Calculated properties

compound; case; functional; computed band gap Eg [eV]
NbNi3; (001) film, about 14 Å thick, with Sb for the outermost Nb; PBEsol; 0.0